Simulation summary

orthorhombic TaGaBa₄O₈ (space group Cmmm, #65); MACE-MPA-0 (machine-learned potential) (remark: without LO-TO splitting); highest phonon wavenumber at q = 0 (without LO–TO splitting): 704 cm^-1
rhombohedral ZnMg₄Te₅ (space group R3̄m, #166); DFT-PBEsol; electronic density of states near the Fermi level (within about 0.2 eV): 0.187 states/eV per atom
Ti2MoCu (space group Fm-3m); DFT-r2SCAN; average volume per atom: 14.9 Å³/atom
orthorhombic Na₃BrI₂ (space group Imm2, #44); DFT-PBEsol; computed band-gap energy: 3.59 eV
WIrNi2Ge2 (space group P4mm); DFT-r2SCAN; density: 13.24 g cm⁻³; mean distance to the closest neighbouring atom: 2.403 Å; lattice constant a: 3.607 Å; length of lattice vector c: 6.157 Å; average distance from the Ir site to its 13 nearest neighbors: 2.838 Å
rhombohedral Tl₂CaSe₂O₈ (space group R3̄m, #166); DFT-HSE06 (remark: doubtful: two programs disagree under PBEsol); electron band mass: 1.12 m0
rhombohedral SbAlF₆ (space group R3̄, #148); PET-OMat-S (machine-learned potential); G_VRH: 23.07 GPa; Hill-averaged Young's modulus: 48.76 GPa; second-order elastic constant C11: 46.34 GPa; second-order elastic constant C12: -13.52 GPa; second-order elastic constant C13: 15.30 GPa; second-order elastic constant C33: 56.01 GPa
Na4K2I5Cl (space group C2/m), +2.4% shear strain between [010] and [001]; DFT-HSE06; electron band mass: 0.32 m0
RbMoO3Cl (space group P21/m); DFT (LDA) (remark: doubtful: the gap is so narrow that the bands may be crossed or inverted); computed minimum direct energy gap: 0.504 eV
tetragonal Al₄Mo₃ (space group I4/mmm, #139); DFT-r2SCAN; B_0: 165 GPa
orthorhombic Hf₄O₄TeS₃ (space group Pmm2, #25); r²SCAN+D3(BJ); electron band mass: 0.37 m0
hexagonal Co₂BaSi (space group P6₃/mmc, #194); DFT-HSE06; computed band-gap energy: 0.00 eV